Co5S8 [F-43m] was studied in DFT-r2SCAN, where its largest atomic moment equals 1.66 μB, its magnetisation equals 0.07 T, its size of the spin polarisation at Fermi level equals 36 % and its lead of parallel spins over the best other order equals 24 meV per magnetic atom.

Within r2SCAN+U+rVV10, TiCl3 [C2/m] is found to have a spin polarisation of a current along its best direction of 0.0 %, a largest altermagnetic splitting of 0.00 eV and a mean altermagnetic splitting of 0.000 eV.

H2S3Cl3F3 [P1] was studied in r2SCAN+rVV10, where its calculated least direct gap equals 2.44 eV.

TaLiS2 [P21/m] was studied in DFT-r2SCAN, where its energy of formation equals -1.36 eV/atom.